amorphous InGaZnO₄ generated with a cooling rate of 270 K/ps, Zn atom (bonded to 4 O at 1.92 to 2.15 Å), defect-free, quenched sample 1 by r2SCAN with semicore states (remark: such values missed their lab check; a learned potential made the glass) -> ⁶⁷Zn quadrupole coupling constant (C_Q) 28.5 MHz